Calculated properties

1. Cu₂O(100) with 5.6 bridging OH/nm² (model of native copper oxide), reaction Hf(MeCp)2Me(OMe) → Hf(MeCp)2(OMe)* + Me* (Hf(MeCp)2Me(OMe) = methoxo(methyl)bis(methylcyclopentadienyl)hafnium), slab cell with a surface area of 1.43 nm²: r²SCAN+rVV10 length of the new Hf-O bond in the product 2.06 Å, length of the new C-Cu bond in the product 1.89 Å
2. α-cristobalite SiO₂(101) surface with a single-silanol density of 4.9 nm⁻², reaction O-H* + O-HfCl3* → (O)2HfCl2* + HCl (later ligand exchange; following O-H* + HfCl4 → O-HfCl3* + HCl; the grafted Hf is bonded to one O and one OH of the surface), lateral cell area of 1.63 nm²: r²SCAN+rVV10 length of the new Hf-O bond in the product 1.92 Å
3. hydroxylated monoclinic HfO₂(001) with 7.6 bridging OH/nm², reaction O-H* + Hf(NEtMe)4 → O-Hf(NEtMe)3* + HNEtMe (first ligand exchange), lateral cell area of 1.06 nm²: r²SCAN+rVV10 length of the new Hf-O bond in the product 2.07 Å
4. hydroxylated α-Al2O3(0001), with 5.1 terminal OH and 5.1 bridging OH per nm², reaction O-H* + Hf(NEtMe)4 → O-Hf(NEtMe)3* + HNEtMe (first ligand exchange), lateral cell area of 1.37 nm²: r²SCAN+rVV10 length of the new Hf-O bond in the product 1.94 Å